Formula	Space group	System	Method	Remark	Result
AgNb	Pm-3m, No. 221	-	r2SCAN-L	-	volume 18.0 Å³/atom
FeCoNi2Pt4	I4/mmm	-	r²SCAN	-	density 15.66 g/cm³; mean distance to the nearest neighbour 2.644 Å; lattice constant a 5.438 Å; lattice constant c 7.260 Å; mean distance from Pt to its 12 nearest neighbours 2.669 Å; mean distance from Ni to its 12 nearest neighbours 2.669 Å
Ga4RhLaSi2	P4/mmm, No. 123	-	r²SCAN	-	volume 18.3 Å³/atom
InTlBr3	R3, No. 146	Ga substitutional on Tl (site 1 of 2), 1 in 6	HSE	-	lattice constant a 7.964 Å; lattice constant c 20.62 Å; mean distance from the doped site to its 6 nearest neighbours 3.243 Å; change in volume per atom -0.735 %
HgCd2SSe2	P3m1, No. 156	As substitutional on Se (next to 1 Cd and 3 Hg), 1 in 8	r²SCAN	-	substitution energy 1.41 eV
ZnCdS2(010)	Cm, No. 8	9.8 Å film	BEEF-vdW	-	ionization potential 6.25 eV
NiLaSb(11-20)	P6_3/mmc, No. 194	4.4 Å film	HSE	doubtful: this k-mesh is coarse for a metal	ionization potential 4.14 eV
CrLiRb2I6	P-3m1, No. 164	-	GGA-PBEsol	-	hole mass (harmonic mean over directions) 0.846 m_e; elastic constant C11 24.23 GPa; elastic constant C12 8.09 GPa; elastic constant C13 2.03 GPa; elastic constant C33 18.80 GPa; elastic constant C44 -0.07 GPa